{"formula": "Sc2SiSe", "sg": "No. 141", "xc": "r²SCAN+rVV10", "formation energy from the elements [eV per atom]": -1.34}
{"formula": "Zn8Te7S", "sg": "P-42m", "xc": "r²SCAN+rVV10", "formation energy from the elements [eV per atom]": -0.57}
{"formula": "CaBeAsF", "sg": "No. 129", "xc": "r2SCAN", "formation energy from the elements [eV per atom]": -2.09}
{"formula": "cubic Laves phase YCo2", "sg": "Fd-3m", "xc": "r2SCAN", "formation energy from the elements [eV per atom]": -0.08}
{"formula": "CaMg2P2", "sg": "P-3m1", "xc": "r²SCAN+rVV10", "formation energy from the elements [eV per atom]": -1.15}
{"formula": "andalusite-type Al2GeO5", "xc": "HSE06", "formation energy from the elements [eV per atom]": -2.62}
{"formula": "AlHf4N3", "sg": "No. 221", "xc": "r2SCAN", "formation energy from the elements [eV per atom]": -0.90}
{"formula": "Cr3Te2S2", "sg": "C2/m", "xc": "r2SCAN", "formation energy from the elements [eV per atom]": -0.73}